Computed values

Within r2SCAN+rVV10, the reaction Hf(NMe2)4 → C8H23HfN4* + H* (by C-H scission; Hf(NMe2)4 = tetrakis(dimethylamido)hafnium) at a full inhibitor layer of isopropanol (bound by iPrOH → C3H7O* + ½ H2; 4.0 per nm²) on clean W(110) surface (1.48 nm² surface unit cell) is found to have a Bader charge of the reacting W atom at the transition state of 0.29 e, a Bader charge of the reacting C atom at the transition state of 0.19 e and a Bader charge of the reacting H atom at the transition state of -0.21 e.